formula	symmetry	case	theory	remark	result
amorphous SiO2 surface bearing 4.1 OH groups per nm²	-	reaction O-H* + Ru(cymene)(chd) → O-Ru(chd)(cymene·H)* (Ru(cymene)(chd) = (1,3-cyclohexadiene)(p-cymene)ruthenium) at a full inhibitor layer of acetic acid (bound by AcOH + OH* → C2H3O2* + H2O; 3.4 per nm²), less one molecule per cell,, 1.45 nm² slab cell, gas phase at 10 Pa	transition-state theory on r2SCAN+rVV10	not checked against measurements; an unconfirmed saddle; one patch of a glass that a learned potential made; the product can fall back, so it assumes a further step that takes 1 s; the slab has a lower form; with estimated vibrations	log10(net TOF / s⁻¹) at 150 °C, without competing reactions -19.1; log10(net TOF / s⁻¹) at 250 °C, without competing reactions -18.5; log10(net TOF / s⁻¹) at 350 °C, without competing reactions -18.2
trigonal tellurium	-	tantalum interstitial	DD-RSH-CAM	-	shortest Ta–Te bond length, q = +3 2.64 Å; shortest Ta–Te bond length, q = +2 2.64 Å; shortest Ta–Te bond length, q = +1 2.59 Å; shortest Ta–Te bond length, q = 0 2.64 Å; shortest Ta–Te bond length, q = -1 2.61 Å
a-Si3N4 slab terminated by NH2 (4.3 nm⁻²) and NH (4.3 nm⁻²)	-	bis(ethylcyclopentadienyl)ruthenium adsorbed on a full inhibitor layer of butylamine (bound by BuNH2 → C4H11N*; 1.7 per nm²), less one molecule per cell,, 1.16 nm² slab cell, gas phase at 10 Pa	transition-state theory on r2SCAN+rVV10	not checked against measurements; one patch of a glass that a learned potential made; the slab has a lower form; with estimated vibrations	lg θeq for molecular adsorption at 250 °C, with no reactions considered -5.1
CNH adsorbed on Ru(10-15)	-	-	r2SCAN+rVV10//rev-vdW-DF2	the same calculation in rev-vdW-DF2 missed its lab check	reaction energy to form it from the gases CH4, NH3 and H2 0.43 eV
gas-phase ion-pair formation e⁻ + GaMe3(PMe3) → GaMe3⁻ + PMe3⁺ + e⁻	-	-	PBE0-D3(BJ)//ωB97X-D3(BJ)	not checked against measurements	thermodynamic threshold (T = 0 K) 8.53 eV
hexagonal titanium	P63/mmc	fully relaxed (10-10)[-12-10] shear deformation	RPBE	the same calculation in r2SCAN missed its lab check; in r2SCAN the structure is unstable, or nearly so, even before it's strained; sensitive to the electronic smearing; earlier instabilities weren't tested	theoretical strength in shear τth (first local maximum of the Cauchy stress) 3.17 GPa
the reaction SiOC(CH3)(CHC(CH3)(O))* → acac* + Si* on Ru/Si-terminated CsCl-type RuSi(110)	-	acac: acetylacetonate	RPBE//rev-vdW-DF2	not checked against measurements	reaction energy E_rxn, non-interacting separate adsorbates 0.87 eV
S(OH)⁺ formation via neutral loss of OH from S(OH)2⁺ in the gas phase	-	-	ωB97M-V//ωB97X-D3(BJ)	not checked against measurements	E_diss at 0 K 3.81 eV